As measured, CdSe (F-43m) has a band gap of 1.7 eV (sphalerite, 300 K, direct). When zinc-blende CdSe [F-43m] is calculated with PBE0@PBE, the computed lowest direct bandgap is 2.078 eV.